{"formula": "a-In–Ga–Zn–O with cation ratio In:Ga:Zn = 2:3:1", "case": "Ga atom (bonded to 4 O; 3.25 Å from the defect) at interstitial H (charge -1; as H on metal; nearest metals Ga at 1.8 Å, In at 2.0 Å, Ga at 2.8 Å, Ga at 3.0 Å and Ga at 3.2 Å)", "xc": "HSE06 on r2SCAN geometries", "remark": "such values missed their lab check; a learned potential made the glass; usually not the lowest form at this charge", "⁷¹Ga C_Q [MHz]": -12.2}